Simulation summary

LAK on r2SCAN geometries run on InGaZnO₄ (amorphous, low density, 5.24 g/cm³), O atom (bonded to 3 In; 1.59 Å from the defect) at interstitial H (charge -1; as a hydroxyl; nearest metals Ga at 2.5 Å, In at 2.6 Å, In at 2.8 Å, In at 2.8 Å and In at 3.1 Å) (remark: such values missed their lab check; a learned potential made the glass; metals trap two of the electrons, and in HSE06 such forms are almost never as stable as charge +1) finished: electric quadrupole coupling constant C_Q of the O-17 nucleus = 1.72 MHz